Computed values

* CsCrS$_2$ (No. 166): PBEsol magnetic moment per atom 0.75 μB/atom
* ordered ZnS$_{0.5}$Te$_{0.5}$ (No. 160), (11$\bar{2}$0) face, 6.1 Å film: HSE06@PBE calculated minimum direct energy gap 2.749 eV
* SnGeTe4, sheet: PBEsol density of states N(E) averaged over approximately E$_F$ ± 0.4 eV 0.646 states/eV per atom
* MgMn$_6$Ge$_6$ (No. 191): r2SCAN (remark: doubtful) spin polarization P close to the Fermi level -18.26 %